| crystal | symmetry | system | functional | result |
|---|---|---|---|---|
| Ti2CN | P4/mmm | at 2 GPa | GFN1-xTB (tight binding) | lowest q = 0 optical phonon frequency ν_opt (minus sign if imaginary) 228.3 1/cm |
| Ca2TaPbO6 | P4/mmm | at 2.5 GPa | r2SCAN+rVV10 | calculated E_gap 0.00 eV |
| Pb2ZrTiO6 | Pmm2 | - | LDA+U | me* 0.32 m_0 |
| VGeSi | Fdd2 | +0.75% uniaxial strain along [100] | r2SCAN meta-GGA | largest Ge–ligand distance in the first coordination shell 2.796 Å; average strain perpendicular to the loading direction -0.137 % |
| Na2GeO3 | Cmc21 | at 15 GPa | DFT-LDA | me* 0.43 m_0 |
| KLaHf2O6 | P4/mmm | - | GGA-PBE | arithmetic mean of the Voigt and Reuss shear moduli 90.23 GPa; E_VRH 228.2 GPa; C11 307.4 GPa; C12 67.51 GPa; C13 92.68 GPa |
| GeSi2N4 | Imma | -1.6% biaxial strain in the (001) plane | GGA-PBE | a-axis lattice constant 5.532 Å; unit-cell edge length b 5.552 Å; lattice constant c 8.060 Å; calculated density 4.959 g cm⁻³; ⟨dNN⟩ 1.825 Å; minimum distance from N to its nearest neighbors 1.776 Å |
| Nowotny–Juza LiMgAs | - | +1.5% uniaxial strain along [001] | GGA-PBE | calculated density 2.927 g cm⁻³; ⟨dNN⟩ 2.695 Å; minimum distance from Li to its nearest neighbors 2.695 Å; largest Li–ligand distance in the first coordination shell 2.695 Å; average strain perpendicular to the loading direction -0.292 % |